When the IrPtSi3 (110) surface (Pnma) is calculated with r2SCAN, the surface energy is 1.48 J/m².
We ran r2SCAN+rVV10 on SrPdSb (Pnma) and found that its volume is 24.5 Å³ per atom.
When PbNiO3 (R3c) is calculated with r2SCAN+U, the largest atomic moment is 1.67 μB, the magnetisation is 0.00 T and the lead of parallel spins over the best other order is -45 meV per magnetic atom.
When La2Pt2InSnGe2 (Amm2) is calculated with r2SCAN, the density is 9.46 g/cm³, the energy above competing phases is -10 meV/atom, the cohesive energy is 5.06 eV/atom and the states at Fermi level is 0.41 per eV per atom.
When PdP2 (C2/c) is calculated with r2SCAN, the formation energy is -0.50 eV per atom.
We ran r2SCAN on Ca3NdNi4 (P-6m2) and found that its volume is 24.7 Å³ per atom.
When GaAs on Ga3InAs4 at +0.3% strain, cation first is calculated with PBEsol, the size of the barrier's strain is 2.19 %.
When Na2PbZnO4 (I-4) is calculated with HSE06, the calculated band gap is 2.04 eV.
When the Pt4AuInP (001) surface (P4/mmm) (same facet, different termination) is calculated with r2SCAN, the surface energy is 1.33 J/m².
When the (101) surface of YReB2 (Pnma) is calculated with r2SCAN+rVV10, the work function is 2.92 eV.
When Y2SiI (P-3m1) is calculated with r2SCAN, the net magnetic moment is 0.00 μB per atom.
We ran r2SCAN+U, scaled to measurement on Ca2MgTeO6 (P21/c) and found that its energy of Mn²⁺'s emission from r2SCAN+U is 1.90 eV.